Computed values

[r2SCAN] CeAg3Sb2 in P-3m1: formation energy per atom = -0.43 eV per atom
[LDA] Ga₇P₂AsSb₄ in R3m, No. 160 (remark: doubtful: it includes the strain energy of another functional's geometry): formation energy per atom = -0.17 eV per atom
[mBEEF] Pb₂Bi₂S₃Po₂ in P3̄m1, No. 164: reciprocal of the direction-averaged inverse hole effective mass = 0.137 m_0
[r2SCAN] AgCu₂Al in Pm, No. 6, ε = +2.4% along [010], all other strain components zero: electronic DOS in a window of about ±0.2 eV centered on the Fermi energy = 0.282 states/eV per atom, stress along the uniaxial loading direction (positive for tension) = 4.125 GPa